OH-terminated α-cristobalite SiO2(101) bearing 4.9 single Si–OH groups per square nanometer, Sb atom (in ClHSSb; bonded to Cl and S, and to O of the surface) of the adsorbed product of the step O-SbCl2* + H2S → O-SbCl(SH)* + HCl (earlier: SbCl3 binds at O-H and loses Cl as HCl), coverage 0.61 per nm²; PBEsol ΔSCF on r²SCAN+rVV10 geometries (remark: its lab check passed, but had no case like this; its calibration, in a metal, may not carry over; the product may have lower forms; less sure, as electrons probably drifted into a level that the hole pulls down); core-level Sb 3d5/2 binding energy (from the vacuum level of the adsorbate-free surface, calibrated to one measured line) 536.33 eV